DFT (PBEsol) run on Sc₅AlN₆ (scandium aluminum nitride) [P31m] finished: a-axis lattice constant = 6.277 Å, cell parameter along the c axis = 4.434 Å, ρ = 3.685 g/cm3, mean nearest-neighbor separation = 2.051 Å, minimum interatomic distance = 1.973 Å
r2SCAN meta-GGA run on TaVSn2S6TeSe [P3m1] (remark: doubtful: it includes the strain energy of another functional's geometry) finished: formation energy from the elements = -0.68 eV per atom